First-principles data

[harmonic transition-state theory on r2SCAN+rVV10//rev-vdW-DF2] reaction Mo(PhEt)2* → Mo(cyclo[C(CHCH3)CHCHCHCHCH])(PhEt)* + H* on Mo(110) precovered with 4.6 O per nm², 1.75 nm² cell, PhEt: ethylbenzene (remark: the same calculation in rev-vdW-DF2 missed its lab check on clean surfaces' barriers; may be too fast, as any rise to the separated fragments isn't counted): log10(k_1/s⁻¹), forward step, T = 200 °C = 11.8, log10(k_1/s⁻¹), forward step, T = 300 °C = 12.0, log10(k_1/s⁻¹), forward step, T = 400 °C = 12.2